Computed values

1. ZrNiGe [Pnma], (001) facet, top layer Ni, then Ge: r²SCAN outer atoms move out from slab middle (Ni) -0.29 Å
2. SrPb [Cmcm], (001) facet, top layer SrPb, then SrPb: r²SCAN outer atoms move out from slab middle (Sr) 0.15 Å, outer atoms move out from slab middle (Pb) 0.22 Å
3. open-framework Si (Si24), (011) facet, top layer Si, then Si and Si: r²SCAN outer atoms move out from slab middle (Si) -0.35 Å
4. KPrF4 [Pnma], (001) facet, top layer K, then F: r²SCAN outer atoms move out from slab middle (K) -0.15 Å
5. Y6Mg5Bi [Immm], (100) facet, top layer Y6Mg5Bi, then Y6Mg5Bi: r²SCAN outer atoms move out from slab middle (Y) -0.15 Å, outer atoms move out from slab middle (Bi) 0.18 Å
6. SrSeO3 [P2_1/m], (001) facet, top layer O, then Se: r²SCAN outer atoms move out from slab middle (O) -0.22 Å
7. CaY4Ag5 [P4/mmm], (101) facet, top layer YAg, then YAg and CaAg: r²SCAN outer atoms move out from slab middle (Ag) -0.08 Å, outer atoms move out from slab middle (Y) -0.22 Å
8. pyrite-type MgTe2 [Pa-3], (110) surface, ending in Te over Mg2Te2: r2SCAN+rVV10 outer atoms move out from slab middle (Te) 0.11 Å
9. cubic Sr2Si [Fm-3m], (110) surface, ending in half a plane of Sr2Si over Sr2Si: r²SCAN outer atoms move out from slab middle (Sr) -0.09 Å, outer atoms move out from slab middle (Si) -0.22 Å
10. SrNi2As2 [I4/mmm], (001) surface, ending in half a plane of Sr over As: r²SCAN outer atoms move out from slab middle (Sr) -0.42 Å
11. Ba4PdTaO8 [Cmmm], (010) facet, top layer 2 O, then 2 Ba: r²SCAN outer atoms move out from slab middle (O) -0.01 Å
12. Cs2Ca3(SO4)4 [P21/c], (100) surface, ending in O over SO2: r²SCAN outer atoms move out from slab middle (O) -0.15 Å